DFT results

rev-vdW-DF2//r2SCAN+rVV10 predicts that the reaction Cl(g) → Cl(surface) on Si(100)-p(2×2) + 10.2 Cl/nm², adsorbed on the bare buckled-dimer surface (lateral cell area of 1.18 nm²) (remark: r2SCAN+rVV10 missed its lab check on metals; a rebuilt layer, which a real surface needn't reach) has a mean reaction energy (from zero up to this coverage) of -3.60 eV.
RPBE//r2SCAN+rVV10 gives the reaction HF(g) → F(surface) + 1/2 H2(g) on copper (110) surface, bare before adsorption, with 11.2 × 10¹⁴ F atoms/cm² adsorbed (lateral cell area of 0.72 nm²) (remark: r2SCAN+rVV10 missed its lab check; a rebuilt layer, which a real surface needn't reach) a mean reaction energy (from zero up to this coverage) of 0.22 eV.
HSE06//r2SCAN+rVV10 predicts that the reaction OH(surface) + HF(g) → F(surface) + H2O(g) on hydroxyl-terminated cubic bixbyite In2O3(111) carrying 3.4 bridging OH groups per nm², after 2.3 OH groups per nm² were each replaced by one F (lateral cell area of 1.78 nm²) (remark: not checked against measurements) has a mean reaction energy (from zero up to this coverage) of -0.39 eV and a mean reaction energy (from 1.1 per nm² up to this coverage) of -0.35 eV.
r2SCAN+rVV10 gives the reaction HBr(g) → HBr(surface, split or whole) on initially clean m-ZrO2(-111) with an adsorbed HBr density of 1.5 × 10¹⁴ cm⁻² (lateral cell area of 1.33 nm²) (remark: not checked against measurements) a mean reaction energy (from zero up to this coverage) of -2.25 eV and a mean reaction energy (from 0.8 per nm² up to this coverage) of -2.25 eV.
rev-vdW-DF2//r2SCAN+rVV10 gives the reaction OH(surface) + HCl(g) → Cl(surface) + H2O(g) on AlN(10-10), with one OH on each top Al and one H on each top N, after replacing 1.1 OH per nm² by Cl (lateral cell area of 0.93 nm²) (remark: not checked against measurements; the starting surface has a lower form) a mean reaction energy (from zero up to this coverage) of -0.17 eV.
rev-vdW-DF2//r2SCAN+rVV10 predicts that the reaction HCl(g) → HCl(surface, split or whole) on GaN(0001), with OH on three in four of the top Ga atoms and H2O on the rest, after adsorbing 1.0 HCl per nm² (1.05 nm² cell) (remark: not checked against measurements; the polar slab has an unscreened field; the starting surface has a lower form) has a mean reaction energy (from zero up to this coverage) of -1.34 eV.
rev-vdW-DF2//r2SCAN+rVV10 gives the reaction O(surface) + F2(g) → 2 F(surface) + 1/2 O2(g) on restructured a-Al2O3 with F after substituting 2 F for each of 5.4 O atoms per nm² (lateral cell area of 1.11 nm²) (remark: not checked against measurements; a rebuilt layer, which a real surface needn't reach; one patch of a glass that a learned potential made) a mean reaction energy (from zero up to this coverage) of -4.30 eV.
HSE06//r2SCAN+rVV10 gives the reaction HCl(g) → HCl(surface, split or whole) on hydroxylated β-Ga2O3(010), with 5.8 terminal OH and 5.8 bridging OH per nm², after adsorbing 1.5 HCl per nm² (1.37 nm² cell) (remark: not checked against measurements) a mean reaction energy (from zero up to this coverage) of -1.22 eV and a mean reaction energy (from 0.7 per nm² up to this coverage) of -1.21 eV.